Simulation summary

β-Ga2O3 (C2/m, monoclinic), Tc dopant on a Ga site, q = +1, S = 3/2, 6-fold coordinated Ga site with a mean O–Ga distance of 2.00 Å, approximate Cs symmetry by HSE06 → summed spin population Σρ(Ga) 0.06 electrons, summed spin population Σρ(O) 0.51 electrons, summed spin population Σρ(Tc) 2.43 electrons
alpha-quartz SiO2 (P3221), Ga on Si's site next to Sn on Si's site, charge 0, spin 1/2, about C1 symmetry by DD-PBE0 on HSE06 geometries → summed spin population Σρ(Ga) -0.01 electrons, summed spin population Σρ(O) 1.02 electrons, summed spin population Σρ(Si) 0.00 electrons, summed spin population Σρ(Sn) -0.01 electrons
wurtzite GaN, Ir_Ga defect, net charge +1, electron spin 1/2, roughly Cs local symmetry by HSE06 → summed spin population Σρ(Ga) 0.06 electrons, summed spin population Σρ(Ir) 0.57 electrons, summed spin population Σρ(N) 0.37 electrons
cubic GaP, S_P-N_P associate, net charge 0, electron spin 1/2, roughly Cs local symmetry by r2SCAN on HSE06 geometries (remark: this charge is never the stable one) → summed spin population Σρ(Ga) 0.52 electrons, summed spin population Σρ(N) 0.10 electrons, summed spin population Σρ(P) 0.33 electrons, summed spin population Σρ(S) 0.06 electrons